{"formula": "trigonal ZrTaC2", "sg": "P3m1", "case": "point defect V_{C}^× (site 3 of 6), supercell size: 36 atoms", "xc": "r2SCAN meta-GGA", "density of states within about 0.4 eV of the Fermi level [states/eV per atom]": 0.227}
{"formula": "rhombohedral Sc4Au2AgGa", "sg": "R-3m", "case": "point defect Ga_{Ag}^×, supercell size: 32 atoms", "xc": "r2SCAN meta-GGA", "density of states within about 0.4 eV of the Fermi level [states/eV per atom]": 0.720}
{"formula": "orthorhombic MnCu6Ga", "sg": "Amm2", "case": "point defect Sn_{Ga}, 1 of 4 replaced", "xc": "r2SCAN meta-GGA", "density of states within about 0.4 eV of the Fermi level [states/eV per atom]": 0.342, "net spin moment of the cell [μB]": 0.064, "largest spin moment on one atom [μB]": 4.089}
{"formula": "rock salt NbC", "case": "point defect Na_{Nb}, 1 of 16 replaced", "xc": "HSE06 hybrid DFT", "density of states within about 0.4 eV of the Fermi level [states/eV per atom]": 0.303}
{"formula": "cubic ScPtNiSn", "sg": "F-43m", "case": "point defect V_{Sn}^×, supercell size: 32 atoms", "xc": "BEEF-vdW", "density of states within about 0.4 eV of the Fermi level [states/eV per atom]": 0.592}
{"formula": "CaCu2Zn3", "sg": "P6/mmm", "case": "Na substituting for Ca, 1 in 6", "xc": "HSE06 hybrid DFT", "density of states within about 0.4 eV of the Fermi level [states/eV per atom]": 0.363}
{"formula": "hexagonal GdAgSi", "sg": "P-62m", "case": "point defect Hf_{Gd}, 1 of 9 replaced", "xc": "DFT (PBEsol)", "density of states within about 0.4 eV of the Fermi level [states/eV per atom]": 0.394, "spin polarisation near the Fermi level [%]": -29.47, "net spin moment of the cell [μB]": 56.33, "largest spin moment on one atom [μB]": 7.008}
{"formula": "orthorhombic TiNb2Ge6", "sg": "C222", "case": "point defect Sb_{Ge} (next to 5 Ge, 2 Nb and 3 Ti), 1 of 24 replaced", "xc": "DFT (PBEsol)", "density of states within about 0.4 eV of the Fermi level [states/eV per atom]": 0.351}
{"formula": "trigonal TiHf4NbC6", "sg": "P3m1", "case": "point defect W_{Hf} (site 1 of 4), 1 of 16 replaced", "xc": "DFT-LDA", "density of states within about 0.4 eV of the Fermi level [states/eV per atom]": 0.226}
{"formula": "tetragonal SrRhCoSi2", "sg": "I-4m2", "case": "point defect Ge_{Si}, 1 of 10 replaced", "xc": "r2SCAN+rVV10", "density of states within about 0.4 eV of the Fermi level [states/eV per atom]": 0.385}
{"formula": "trigonal Sr2RuGa6", "sg": "P-3", "case": "point defect Sn_{Ga}, 1 of 18 replaced", "xc": "r2SCAN+SOC", "density of states within about 0.4 eV of the Fermi level [states/eV per atom]": 0.398}
{"formula": "Ti5Zn2Ga5", "sg": "C2/m", "case": "Ta substituting for Ti (next to 6 Ga, 2 Ti and 4 Zn), 10% Ta", "xc": "r2SCAN meta-GGA", "density of states within about 0.4 eV of the Fermi level [states/eV per atom]": 0.526}
{"formula": "hexagonal ZrWMo2S8", "sg": "P-6m2", "case": "point defect Cr_{Mo}, 1 of 6 replaced", "xc": "r2SCAN+rVV10", "density of states within about 0.4 eV of the Fermi level [states/eV per atom]": 0.144}
{"formula": "Ni2CuAl", "sg": "I4/mmm", "case": "Ga substituting for Al, 1 in 8", "xc": "r2SCAN meta-GGA", "density of states within about 0.4 eV of the Fermi level [states/eV per atom]": 0.375}
{"formula": "BaSi2", "sg": "P6/mmm", "xc": "WC", "density of states within about 0.4 eV of the Fermi level [states/eV per atom]": 0.533}
{"formula": "cubic TiRhCoSn", "sg": "F-43m", "case": "point defect Zn_{Sn}, 1 of 8 replaced", "xc": "DFT (PBEsol)", "remark": "not the ground state", "density of states within about 0.4 eV of the Fermi level [states/eV per atom]": 0.704, "spin polarisation near the Fermi level [%]": -3.52, "net spin moment of the cell [μB]": 12.95, "largest spin moment on one atom [μB]": 1.229}
{"formula": "trigonal RuCoAg2", "sg": "P-3m1", "case": "point defect Mg_{Ag} (next to 9 Ag and 3 Ru), doped with 25% magnesium", "xc": "PBEsol+SOC", "density of states within about 0.4 eV of the Fermi level [states/eV per atom]": 0.986, "net spin moment of the cell [μB]": 4.014, "largest spin moment on one atom [μB]": 1.786, "largest orbital moment on one atom, in size [μB]": 0.110}
{"formula": "tetragonal La8Sn5P", "sg": "I-4", "case": "point defect Sb_{Sn} (site 1 of 2), 1 of 10 replaced", "xc": "mBEEF", "density of states within about 0.4 eV of the Fermi level [states/eV per atom]": 0.727}
{"formula": "trigonal Pd6S", "sg": "P-31c", "xc": "HSE06 hybrid DFT", "density of states within about 0.4 eV of the Fermi level [states/eV per atom]": 0.384}
{"formula": "MgCu6Si2", "sg": "P4/mmm", "case": "neutral Mg interstitial, 36-atom cell", "xc": "HSE06 hybrid DFT", "density of states within about 0.4 eV of the Fermi level [states/eV per atom]": 0.220}
{"formula": "TaMoCo4Pt2", "sg": "Amm2", "xc": "r2SCAN+rVV10", "density of states within about 0.4 eV of the Fermi level [states/eV per atom]": 0.552, "spin polarisation near the Fermi level [%]": 8.67, "largest spin moment on one atom [μB]": 1.231}
{"formula": "hexagonal MoN", "sg": "P63/mmc", "xc": "DFT (PBEsol)", "density of states within about 0.4 eV of the Fermi level [states/eV per atom]": 0.407}
{"formula": "Sn3Si5C6Ge2", "sg": "R3m", "xc": "optB88-vdW", "density of states within about 0.4 eV of the Fermi level [states/eV per atom]": 0.133}
{"formula": "rhombohedral Zr2WMo3", "sg": "R-3m", "case": "point defect V_{Zr}^×, supercell size: 24 atoms", "xc": "vdW-DF3-opt1", "density of states within about 0.4 eV of the Fermi level [states/eV per atom]": 0.848}